Calculated properties

Compound & Symmetry & System & Method & Remark & Result \\
\hline
orthorhombic Cs$_{2}$Se$_{3}$ & Cmc2$_{1}$ & electrons as charge carriers & HSE06 + spin-orbit coupling & - & Seebeck coefficient at 600 K and a carrier concentration of 1e+18 cm⁻³ -550 uV/K; Seebeck coefficient at 600 K and a carrier concentration of 1e+19 cm⁻³ -353 uV/K; Seebeck coefficient at 600 K and a carrier concentration of 1e+20 cm⁻³ -169 uV/K; Seebeck coefficient at 600 K and a carrier concentration of 1e+21 cm⁻³ -38 uV/K \\
tetragonal CuScOSe & P4/nmm & electrons as charge carriers & r2SCAN + spin-orbit coupling & The undoped crystal's own electrons and holes change the coefficient by 10 μV/K or more up to 10¹⁸ per cm³ at 900 K, and the second set's often at heavier doping and lower temperature too. Those values hang on the gap, and on giving electrons and holes the same relaxation time. r2SCAN usually makes a gap too narrow. HSE06 gives these bands a gap of 2.19 eV & Seebeck coefficient at 600 K and a carrier concentration of 1e+18 cm⁻³ -773 uV/K; Seebeck coefficient at 600 K and a carrier concentration of 1e+19 cm⁻³ -574 uV/K; Seebeck coefficient at 600 K and a carrier concentration of 1e+20 cm⁻³ -376 uV/K; Seebeck coefficient at 600 K and a carrier concentration of 1e+21 cm⁻³ -180 uV/K \\
BiGaS3 & Ama2 & holes & r2SCAN + spin-orbit coupling & - & Seebeck coefficient at 600 K and a carrier concentration of 1e+18 cm⁻³ 712 uV/K; Seebeck coefficient at 600 K and a carrier concentration of 1e+19 cm⁻³ 514 uV/K; Seebeck coefficient at 600 K and a carrier concentration of 1e+20 cm⁻³ 318 uV/K; Seebeck coefficient at 600 K and a carrier concentration of 1e+21 cm⁻³ 134 uV/K \\
PbZrO3 & Pba2 & electrons & r2SCAN + spin-orbit coupling & - & Seebeck coefficient at 600 K and a carrier concentration of 1e+18 cm⁻³ -571 uV/K; Seebeck coefficient at 600 K and a carrier concentration of 1e+19 cm⁻³ -374 uV/K; Seebeck coefficient at 600 K and a carrier concentration of 1e+20 cm⁻³ -188 uV/K; Seebeck coefficient at 600 K and a carrier concentration of 1e+21 cm⁻³ -53 uV/K \\
BiZnO3 & R3 & holes & HSE06 + spin-orbit coupling & - & Seebeck coefficient at 600 K and a carrier concentration of 1e+18 cm⁻³ 765 uV/K; Seebeck coefficient at 600 K and a carrier concentration of 1e+19 cm⁻³ 567 uV/K; Seebeck coefficient at 600 K and a carrier concentration of 1e+20 cm⁻³ 368 uV/K; Seebeck coefficient at 600 K and a carrier concentration of 1e+21 cm⁻³ 171 uV/K \\
orthorhombic Ag$_{3}$PSe$_{4}$ & Pmn2$_{1}$ & electrons as charge carriers & r2SCAN + spin-orbit coupling & The undoped crystal's own electrons and holes change the coefficient by 10 μV/K or more up to 10¹⁸ per cm³ at 900 K, and the second set's often at heavier doping and lower temperature too. Those values hang on the gap, and on giving electrons and holes the same relaxation time. r2SCAN usually makes a gap too narrow. HSE06 gives these bands a gap of 1.40 eV & Seebeck coefficient at 600 K and a carrier concentration of 1e+18 cm⁻³ -375 uV/K; Seebeck coefficient at 600 K and a carrier concentration of 1e+19 cm⁻³ -190 uV/K; Seebeck coefficient at 600 K and a carrier concentration of 1e+20 cm⁻³ -80 uV/K \\
tetragonal BaLa$_{2}$PtO$_{5}$ & P4/mbm & electrons as charge carriers & r2SCAN + spin-orbit coupling & - & Seebeck coefficient at 600 K and a carrier concentration of 1e+18 cm⁻³ -610 uV/K; Seebeck coefficient at 600 K and a carrier concentration of 1e+19 cm⁻³ -413 uV/K; Seebeck coefficient at 600 K and a carrier concentration of 1e+20 cm⁻³ -222 uV/K; Seebeck coefficient at 600 K and a carrier concentration of 1e+21 cm⁻³ -77 uV/K \\
triclinic SrH$_{4}$P$_{2}$O$_{6}$ & P-1 & electrons as charge carriers & HSE06 + spin-orbit coupling & - & Seebeck coefficient at 600 K and a carrier concentration of 1e+18 cm⁻³ -767 uV/K; Seebeck coefficient at 600 K and a carrier concentration of 1e+19 cm⁻³ -569 uV/K; Seebeck coefficient at 600 K and a carrier concentration of 1e+20 cm⁻³ -371 uV/K; Seebeck coefficient at 600 K and a carrier concentration of 1e+21 cm⁻³ -179 uV/K \\
rhombohedral CaGa$_{2}$As$_{2}$ & R-3m & p-type transport & HSE06 + spin-orbit coupling & - & Seebeck coefficient at 600 K and a carrier concentration of 1e+18 cm⁻³ 301 uV/K; Seebeck coefficient at 600 K and a carrier concentration of 1e+19 cm⁻³ 179 uV/K; Seebeck coefficient at 600 K and a carrier concentration of 1e+20 cm⁻³ 64 uV/K \\
tetragonal ordered Ge$_{0.25}$Si$_{0.75}$ & P-4m2 & electrons as charge carriers & r2SCAN + spin-orbit coupling & The undoped crystal's own electrons and holes change the coefficient by 10 μV/K or more up to 10¹⁸ per cm³ at 600 K and up to 10¹⁹ at 900 K, and the second set's often at heavier doping and lower temperature too. Those values hang on the gap, and on giving electrons and holes the same relaxation time. r2SCAN usually makes a gap too narrow. HSE06 gives these bands a gap of 0.89 eV & Seebeck coefficient at 600 K and a carrier concentration of 1e+18 cm⁻³ -459 uV/K; Seebeck coefficient at 600 K and a carrier concentration of 1e+19 cm⁻³ -320 uV/K; Seebeck coefficient at 600 K and a carrier concentration of 1e+20 cm⁻³ -173 uV/K; Seebeck coefficient at 600 K and a carrier concentration of 1e+21 cm⁻³ -73 uV/K \\
chalcopyrite BeSiAs$_{2}$ & I-42d & electrons as charge carriers & HSE06 + spin-orbit coupling & - & Seebeck coefficient at 600 K and a carrier concentration of 1e+18 cm⁻³ -587 uV/K; Seebeck coefficient at 600 K and a carrier concentration of 1e+19 cm⁻³ -390 uV/K; Seebeck coefficient at 600 K and a carrier concentration of 1e+20 cm⁻³ -202 uV/K; Seebeck coefficient at 600 K and a carrier concentration of 1e+21 cm⁻³ -73 uV/K \\
rhombohedral KErO$_{2}$ & R-3m & p-type transport & HSE06 hybrid DFT & - & Seebeck coefficient at 600 K and a carrier concentration of 1e+18 cm⁻³ 821 uV/K; Seebeck coefficient at 600 K and a carrier concentration of 1e+19 cm⁻³ 622 uV/K; Seebeck coefficient at 600 K and a carrier concentration of 1e+20 cm⁻³ 426 uV/K; Seebeck coefficient at 600 K and a carrier concentration of 1e+21 cm⁻³ 239 uV/K \\